Calculated properties

Within HSE06 hybrid DFT, AgAlTe2 (I-42d) (+3% biaxial strain in the (100) plane, other dimensions held) is found to have a mean distance to the nearest neighbour of 2.722 Å, a shortest distance from Al to its first shell of neighbours of 2.671 Å and a longest distance from Al to its first shell of neighbours of 2.676 Å. K2Pd2CoS4 (Fmmm) (spins alternating (001) planes) was studied in DFT (PBEsol), where its magnetic moment equals 0.00 μB per atom. Within SevenNet-0 (machine-learned potential), CaYSeS (P4mm) is found to have a volume of 23.5 Å³ per atom. Hf3ZrSi2Te2 (P3m1) was studied in r2SCAN meta-GGA, where its formation energy equals -0.86 eV per atom. tetragonal ordered RuIn0.2Al0.8 (P4/mmm) was studied in MACE-MPA-0 (machine-learned potential), where its bulk modulus equals 181 GPa. Within r2SCAN meta-GGA, orthorhombic Ta-Cr-Co compound TaCr2Co5 (Cmmm) is found to have an elastic Debye temperature of 508.0 K. oxammite (C2H10N2O5) was studied in rVV10, where its hole mass (harmonic mean over directions) equals 4.368 m_e. rhombohedral ordered Mg0.25Cd0.75S0.5Se0.5 (R3m) was studied in PBEsol+D3(BJ) (remark: without LO-TO splitting), where its highest zone-center phonon equals 328 cm⁻¹.